[r2SCAN ΔSCF] amorphous InGaZnO₄ generated with a cooling rate of 270 K/ps, O atom (neighbours Zn at 1.87 Å (which has 4 O), Zn at 1.94 Å (4 O), In at 2.03 Å (5 O)), no defects, quench #3 (remark: not checked against measurements; a learned potential made the glass): E_B(O 1s) − ⟨E_B(O 1s, defect-free film)⟩ = -1.09 eV
[HSE06 ΔSCF on r2SCAN geometries] amorphous In-Ga-Zn oxide (In:Ga:Zn = 4:2:3), O atom (neighbours Zn at 1.89 Å (which has 3 O), Zn at 1.99 Å (4 O), Zn at 2.09 Å (4 O), In at 2.17 Å (5 O); 2.84 Å from the defect) at an O vacancy holding one H (charge +1; as H on metal; the missing O was bonded to 1 In, 1 Ga and 1 Zn; nearest metals Ga at 1.8 Å, In at 2.1 Å, Zn at 2.4 Å, In at 3.2 Å and Zn at 3.3 Å) (remark: not checked against measurements; a learned potential made the glass; without the cell's charged background, about 0.2 eV higher per unit of positive charge): E_B(O 1s) − ⟨E_B(O 1s, defect-free film)⟩ = 0.10 eV
[LAK ΔSCF on r2SCAN geometries] Ga₂O₃ with an amorphous structure, random atom, defectless (remark: not checked against measurements; a learned potential made the glass): site-averaged O 1s CLS (32 sites, site BE minus mean O BE in the defect-free film) = -0.02 eV, minimum ΔE_B(O 1s) over 32 sites, referenced to the mean for O in the defect-free film = -1.10 eV, O 1s BE shift vs. the defect-free film's O mean (highest of 32 sites) = 0.55 eV, 1σ width of the O 1s core-level shift (CLS) distribution for 32 sites = 0.41 eV, average O 1s binding energy shift of the 28 O atoms coordinated by 3 Ga, with respect to the O average in the defect-free film = -0.02 eV, average O 1s binding energy shift of the 4 O atoms coordinated by 4 Ga, with respect to the O average in the defect-free film = -0.03 eV
[HSE06 ΔSCF on r2SCAN+rVV10 geometries] fluorinated wurtzite ZnO(10-10), with 11.9 F per nm², O atom (in CHO2; bonded to C, and to 2 Zn of the surface) of reacted HCOOH (split into CHO2 (on Zn) and H (on O)), coverage 0.75 × 10¹⁴ cm⁻² (remark: not checked against measurements; the surface is metastable, as it has a lower form; other products may be lower): chemical shift ΔE_b of the oxygen 1s binding energy relative to oxygen bonded to carbon in HCOOH vapour = 0.03 eV